[PBE0-D3(BJ) on r²SCAN+rVV10 geometries] BPSG oxide with atomic ratios B/Si = 3/14 and P/Si = 2/14 (simulation cell Si28B6P4O75), reaction Si-O + H2O → Si-OH + H-O of one molecule with one Si-O bond, scission of a representative 1.61 Å bond, with 4 O around the attacked silicon and 2 Si subtending 144° at the leaving oxygen (remark: the glass is a bond-switching model): theoretical band gap E_g at Γ of the pristine host (no molecule present) = 7.81 eV, theoretical supercell band gap at Γ with the unreacted molecule nearby = 7.76 eV, theoretical Γ-point band gap of the cell at the transition state = 7.80 eV, theoretical band gap E_g of the simulation cell (Γ point, product) = 7.79 eV
[PBE0-D3(BJ) on r²SCAN+rVV10 geometries] amorphous SiCN:H dielectric whose H atomic fraction is 39% (represented by Si36N22C28H54), reaction Si-H + H2 → Si-H + H2 of one molecule with one Si-H bond, at one 1.48 Å Si–H bond selected for a low transition-state energy, attacked Si coordinated by 1 H and 3 C, leaving H by 1 Si (remark: the glass is a bond-switching model; the highest of 2 saddles): theoretical Γ-point band gap of the cell at the transition state = 5.24 eV
[PBE0-D3(BJ) on r²SCAN+rVV10 geometries] amorphous Y2Si2O7, reaction Y-O + HF → Y-F + H-O of one molecule with one Y-O bond, at one 2.41 Å bond picked for a low transition state, with the attacked Y bonded to 8 O, and the leaving O to 1 Si and 3 Y at angles of 96°, 101° and 151° to the bond (remark: a learned potential made the glass): theoretical band gap E_g at Γ of the pristine host (no molecule present) = 6.71 eV
[PBE0-D3(BJ) on r²SCAN+rVV10 geometries] a-SiN:H ([H] = 20 at.%, cell composition Si44N62H26), reaction Si-H + NH3 → Si-NH2 + H2 of one molecule with one Si-H bond, local geometry of one 1.48 Å bond selected for an energetically low transition state: target Si 1.48 Å from its H and 1.72, 1.73 and 1.75 Å from its three N, outgoing H linked to 1 Si (remark: the glass is a bond-switching model; the highest of 2 saddles): theoretical Γ-point band gap of the cell at the transition state = 5.17 eV
[r²SCAN+rVV10] hybrid organosilica glass (SiCOH) with CH2 substituted for one in four bridging oxygens (simulation cell Si32C16O48H32), reaction Si-C + HCl → Si-Cl + H-C of one molecule with one Si-C bond, at one 1.9 Å Si–C linkage selected for a low-energy final state, target Si bonded to 1 O and 3 C, leaving C to 2 H and 2 Si, with Si–C–X angles of 108°, 109° and 117° (remark: the glass is a bond-switching model): theoretical band gap E_g at Γ of the pristine host (no molecule present) = 5.43 eV, theoretical supercell band gap at Γ with the unreacted molecule nearby = 5.40 eV, theoretical Γ-point band gap of the cell at the transition state = 4.65 eV, theoretical band gap E_g of the simulation cell (Γ point, product) = 5.46 eV
[r²SCAN+rVV10] amorphous SiBCN with 8% H (modelled as Si28B24N54C8H10), reaction Si-C + H2O → Si-OH + H-C of one molecule with one Si-C bond, at one 1.9 Å bond picked as typical, with the attacked Si bonded to 2 N and 2 C, and the leaving C to 2 B and 2 Si at angles of 95°, 115° and 130° to the bond (remark: the glass is a bond-switching model; this glass's gap and easiest reactions may be those of defects): theoretical band gap E_g at Γ of the pristine host (no molecule present) = 2.74 eV, theoretical supercell band gap at Γ with the unreacted molecule nearby = 2.75 eV
[PBE0-D3(BJ) on r²SCAN+rVV10 geometries] Zr2Al2O7 (amorphous), reaction Al-O + NH3 → Al-NH2 + H-O of one molecule with one Al-O bond, single site picked for low TS energy, d(Al–O) = 1.85 Å, attacked Al coordination 5 O, leaving O coordination 1 Al + 3 Zr, angles to the bond at that O = 91°, 101°, 110° (remark: a learned potential made the glass): theoretical band gap E_g at Γ of the pristine host (no molecule present) = 5.81 eV, theoretical supercell band gap at Γ with the unreacted molecule nearby = 5.84 eV
[PBE0-D3(BJ) on r²SCAN+rVV10 geometries] amorphous MgSiO3, reaction Si-O + HF → Si-F + H-O of one molecule with one Si-O bond, at one 1.65 Å bond picked for a low transition state, with the attacked Si bonded to 4 O, and the leaving O to 1 Si and 2 Mg at angles of 93° and 113° to the bond (remark: a learned potential made the glass): theoretical band gap E_g at Γ of the pristine host (no molecule present) = 6.43 eV
[PBE0-D3(BJ) on r²SCAN+rVV10 geometries] a-SiOCN (11 at.% H, Si40O40N18C10H14 supercell), reaction Si-C + H2 → Si-H + H-C of one molecule with one Si-C bond, at one 1.93 Å bond picked as typical, with the attacked Si bonded to 1 O, 1 N and 2 C, and the leaving C to 4 Si at angles of 102°, 107° and 113° to the bond (remark: the glass is a bond-switching model): theoretical band gap E_g at Γ of the pristine host (no molecule present) = 6.04 eV, theoretical supercell band gap at Γ with the unreacted molecule nearby = 6.10 eV, theoretical Γ-point band gap of the cell at the transition state = 5.72 eV, theoretical band gap E_g of the simulation cell (Γ point, product) = 5.96 eV
[PBE0-D3(BJ) on r²SCAN+rVV10 geometries] porous OSG (SiCOH) network of composition Si27C18O45H54 with three Si atoms for every two methyl groups, reaction Si-CH3 + H2 → Si-H + CH4 of one molecule with one Si-CH3 bond, 1.84 Å bond selected for a low-energy activated complex, first shell of 3 O and 1 C for the attacked Si, 3 H and 1 Si for the leaving C, Si–C–neighbor angles 109°, 111°, 112° (remark: the glass is a bond-switching model): theoretical band gap E_g at Γ of the pristine host (no molecule present) = 7.70 eV, theoretical supercell band gap at Γ with the unreacted molecule nearby = 7.74 eV, theoretical Γ-point band gap of the cell at the transition state = 6.16 eV, theoretical band gap E_g of the simulation cell (Γ point, product) = 7.75 eV
[PBE0-D3(BJ) on r²SCAN+rVV10 geometries] non-crystalline SiOₓ of composition x = 1.75 (Si40O70 cell), reaction Si-O + HF → Si-F + H-O of one molecule with one Si-O bond, one typical site, bond length 1.63 Å, attacked Si bound to 3 O and 1 Si, leaving O bound to 2 Si with a bond angle of 147° (remark: the glass is a bond-switching model): theoretical band gap E_g at Γ of the pristine host (no molecule present) = 6.37 eV, theoretical supercell band gap at Γ with the unreacted molecule nearby = 6.41 eV
[PBE0-D3(BJ) on r²SCAN+rVV10 geometries] hydrogenated amorphous silicon carbide (a-SiC:H, 42 at.% H, Si40C44H60 cell), reaction Si-H + H2O → Si-OH + H2 of one molecule with one Si-H bond, for one representative 1.48 Å bond, attacked Si with Si–H 1.48 Å and Si–C 1.85, 1.87 and 1.89 Å, leaving H bonded to 1 Si (remark: the glass is a bond-switching model): theoretical band gap E_g at Γ of the pristine host (no molecule present) = 4.57 eV, theoretical supercell band gap at Γ with the unreacted molecule nearby = 4.56 eV, theoretical Γ-point band gap of the cell at the transition state = 4.60 eV, theoretical band gap E_g of the simulation cell (Γ point, product) = 4.60 eV
[PBE0-D3(BJ) on r²SCAN+rVV10 geometries] Al2O3 (amorphous), reaction Al-O + HF → Al-F + H-O of one molecule with one Al-O bond, at one representative 1.91 Å Al–O bond, attacked Al coordinated by 5 O, leaving O by 4 Al at 91°, 92° and 156° to that bond (remark: a learned potential made the glass; the molecule splits at another bond first; the attacked bond doesn't fully break): theoretical band gap E_g of the simulation cell (Γ point, product) = 6.47 eV
[PBE0-D3(BJ) on r²SCAN+rVV10 geometries] HfAl2O5 (amorphous), reaction Hf-O + HF → Hf-F + H-O of one molecule with one Hf-O bond, one reaction site selected for a low transition state, bond length 2.12 Å, 6 O on the attacked Hf, 2 Al and 1 Hf on the leaving O, angles to that bond at O of 100° and 106° (remark: a learned potential made the glass; the molecule falls apart with no barrier; the attacked bond doesn't fully break): theoretical band gap E_g of the simulation cell (Γ point, product) = 6.52 eV
[PBE0-D3(BJ) on r²SCAN+rVV10 geometries] a-Si:H with C_H = 10 at.% (simulation cell: H12Si108), reaction Si-Si + NH3 → Si-NH2 + H-Si of one molecule with one Si-Si bond, at one 2.49 Å bond selected for its low-energy transition state, attacked Si coordinated to 4 Si, leaving Si to 4 Si at 82°, 111° and 132° to that bond (remark: a learned potential made the glass): theoretical band gap E_g at Γ of the pristine host (no molecule present) = 2.44 eV, theoretical supercell band gap at Γ with the unreacted molecule nearby = 2.44 eV, theoretical band gap E_g of the simulation cell (Γ point, product) = 2.39 eV
[PBE0-D3(BJ) on r²SCAN+rVV10 geometries] Si30C10O55H30 model of organosilicate glass (SiCOH) with a methyl-to-silicon ratio of 1:3, reaction Si-O + H2 → Si-H + H-O of one molecule with one Si-O bond, attack on the Si of an SiO4 unit at one 1.62 Å bond chosen for a low saddle point, leaving O shared by 2 Si with a bridging angle of 122° (remark: the glass is a bond-switching model): theoretical band gap E_g at Γ of the pristine host (no molecule present) = 8.08 eV, theoretical supercell band gap at Γ with the unreacted molecule nearby = 8.14 eV, theoretical Γ-point band gap of the cell at the transition state = 8.04 eV, theoretical band gap E_g of the simulation cell (Γ point, product) = 8.12 eV
[PBE0-D3(BJ) on r²SCAN+rVV10 geometries] fluorosilicate glass (SiOF) with 7% F (modelled as Si36F8O68), reaction Si-O + H2 → Si-H + H-O of one molecule with one Si-O bond, at one 1.62 Å bond picked as typical, with the attacked Si bonded to 4 O, and the leaving O to 2 Si at an angle of 150° to the bond (remark: the glass is a bond-switching model): theoretical band gap E_g at Γ of the pristine host (no molecule present) = 8.47 eV, theoretical supercell band gap at Γ with the unreacted molecule nearby = 8.51 eV, theoretical Γ-point band gap of the cell at the transition state = 7.46 eV, theoretical band gap E_g of the simulation cell (Γ point, product) = 8.18 eV
[PBE0-D3(BJ) on r²SCAN+rVV10 geometries] P2O5-SiO2 glass with an atomic ratio Si:P of 8:1 (model composition Si32P4O74), reaction Si-O + H2O → Si-OH + H-O of one molecule with one Si-O bond, scission of a representative 1.62 Å bond, with 4 O around the attacked silicon and 2 Si subtending 148° at the leaving oxygen (remark: the glass is a bond-switching model): theoretical band gap E_g at Γ of the pristine host (no molecule present) = 7.79 eV, theoretical supercell band gap at Γ with the unreacted molecule nearby = 7.78 eV, theoretical Γ-point band gap of the cell at the transition state = 7.74 eV, theoretical band gap E_g of the simulation cell (Γ point, product) = 7.72 eV
[PBE0-D3(BJ) on r²SCAN+rVV10 geometries] organosilicate glass (SiCOH) with CH3/Si = 1 (Si22C22O33H66 model), reaction Si-CH3 + NH3 → Si-NH2 + CH4 of one molecule with one Si-CH3 bond, at one 1.84 Å Si–C linkage selected for a low-energy final state, target Si bonded to 3 O and 1 C, leaving C to 3 H and 1 Si, with Si–C–X angles of 110°, 112° and 112° (remark: the glass is a bond-switching model): theoretical band gap E_g at Γ of the pristine host (no molecule present) = 7.66 eV, theoretical supercell band gap at Γ with the unreacted molecule nearby = 7.17 eV, theoretical Γ-point band gap of the cell at the transition state = 5.86 eV, theoretical band gap E_g of the simulation cell (Γ point, product) = 7.10 eV
[PBE0-D3(BJ) on r²SCAN+rVV10 geometries] SiO2 (amorphous), reaction Si-O + HF → Si-F + H-O of one molecule with one Si-O bond, scission of a representative 1.62 Å bond, with 4 O around the attacked silicon and 2 Si subtending 128° at the leaving oxygen (remark: a learned potential made the glass): theoretical band gap E_g at Γ of the pristine host (no molecule present) = 8.25 eV, theoretical supercell band gap at Γ with the unreacted molecule nearby = 8.26 eV, theoretical Γ-point band gap of the cell at the transition state = 8.23 eV, theoretical band gap E_g of the simulation cell (Γ point, product) = 8.23 eV
[PBE0-D3(BJ) on r²SCAN+rVV10 geometries] Si3N4 (amorphous), reaction Si-N + H2S → Si-SH + H-N of one molecule with one Si-N bond, one scissile bond of 1.82 Å selected for a low-lying transition state, with 4 N around the target Si and 3 Si around the leaving N, whose other bonds are at 90° and 134° to it (remark: a learned potential made the glass; the molecule is no longer intact at the start): theoretical supercell band gap at Γ with the unreacted molecule nearby = 5.05 eV
[PBE0-D3(BJ) on r²SCAN+rVV10 geometries] TiSi2O6 (amorphous), reaction Ti-O + H2O → Ti-OH + H-O of one molecule with one Ti-O bond, scission of one typical 1.8 Å bond, first shell of attacked Ti: 5 O, of departing O: 1 Si + 1 Ti, O-centered angle involving this bond 123° (remark: a learned potential made the glass; the attacked bond doesn't fully break; a higher saddle may lie on the way): theoretical Γ-point band gap of the cell at the transition state = 5.43 eV
[PBE0-D3(BJ) on r²SCAN+rVV10 geometries] amorphous Zn2SiO4, reaction Zn-O + H2O → Zn-OH + H-O of one molecule with one Zn-O bond, at one 2.07 Å bond picked as typical, with the attacked Zn bonded to 5 O, and the leaving O to 1 Si and 3 Zn at angles of 96°, 117° and 121° to the bond (remark: a learned potential made the glass; a higher saddle may lie on the way): theoretical Γ-point band gap of the cell at the transition state = 4.89 eV
[PBE0-D3(BJ) on r²SCAN+rVV10 geometries] Si36O75H6 model of amorphous SiO2 with a 1:6 OH-to-Si ratio, reaction Si-OH + HCl → Si-Cl + H2O of one molecule with one Si-OH bond, scission of one typical 1.62 Å bond, first shell of attacked Si: 4 O, of departing O: 1 H + 1 Si, O-centered angle involving this bond 115° (remark: the glass is a bond-switching model): theoretical band gap E_g at Γ of the pristine host (no molecule present) = 8.32 eV, theoretical supercell band gap at Γ with the unreacted molecule nearby = 7.23 eV, theoretical band gap E_g of the simulation cell (Γ point, product) = 8.17 eV